With linear response in PBEsol, we obtain for LiScAl₆ (Fm-3m) a λep of 0.35.
Calculations on K2NaAs (Cmcm) with HSE06 yield a computed Eg of 0.65 eV.
Calculations on Sr₂Ag₃Sb (P-6m2) with r2SCAN yield a net magnetization of 0.00 μ_B/atom.
Calculations on Zr₂PCl₂ (P-3m1) with r2SCAN+rVV10 yield a volume of 21.4 Å³ per atom.
Calculations on Li₃BiS₃ (P2₁/m) with r2SCAN+rVV10 yield a mass density of 3.91 g/cm^3, a formation energy with respect to competing phases of 43 meV atom⁻¹ and a crystal binding energy relative to isolated atoms of 3.48 eV atom⁻¹.
With r2SCAN+rVV10, we obtain for filled Re3B-type V₃PN an energy width of the hyperbolic regime of 0.00 eV, a C* (CIE L*C*h) of 7, a lightness L* of 83, a redness (a*) of 0.00, a colour coordinate b* of 7 and a smallest eigenvalue of the plasma frequency tensor of 2.94 eV.
Calculations on Bi2MgTeO6 (R-3) with r2SCAN, of the electrons alone, at long wavelengths yield an index of refraction of 2.390 and a birefringence δ of 0.141.
Calculations on LiZnInS₂ (R3m) with r2SCAN yield a volume of 20.1 Å³ per atom.